Calculated properties

## Ti3Nb2Ge3 (#8), He in an interstitial position
DFT (r2SCAN) results
binding energy of one added He atom: -1.83 eV
volume that one added He atom takes up: 3.9 Å³
change of the cell's net moment with one He atom added: 0.00 μB

## Al2Ti5N3 (#166), He in an interstitial position
DFT (r2SCAN) results
binding energy of one added He atom: -3.36 eV
volume that one added He atom takes up: 4.6 Å³
change of the cell's net moment with one He atom added: 0.00 μB

## TaPtAl (#216), He in an interstitial position
DFT (r2SCAN) results
binding energy of one added He atom: -1.45 eV
volume that one added He atom takes up: 2.8 Å³
change of the cell's net moment with one He atom added: 0.00 μB

## YTi2Si (#63), He in an interstitial position
DFT (r2SCAN) results
binding energy of one added He atom: -1.22 eV
volume that one added He atom takes up: 3.9 Å³
change of the cell's net moment with one He atom added: -0.49 μB